Within r²SCAN+rVV10 with HSE06 band edges, rhombohedral YOF(0001)/cubic LiF(100) is found to have a hole barrier from the film into the substrate of 2.58 eV and an electron barrier from the substrate into the film of -2.61 eV.